supported Al_4 cluster on the θ-TaN(0001) surface with a complete NH layer in the next N positions, lowest-energy structure lying parallel to the surface; GGA-PBEsol (remark: an idealized termination); Σq_Bader over the cluster atoms 5.22 e; total Hirshfeld spin moment of the cluster 0.0 μ_B